{"formula": "orthorhombic Zn2AlO2N", "sg": "Cmc21", "case": "at 600 K", "xc": "r²SCAN", "lattice thermal conductivity along the a axis within a single 100 nm grain [W/(m·K)]": 5.3, "grain-interior phonon thermal conductivity parallel to b at 100 nm grain size [W/(m·K)]": 6.1, "single-grain lattice thermal conductivity κl (c axis, 100 nm grain) [W/(m·K)]": 6.3}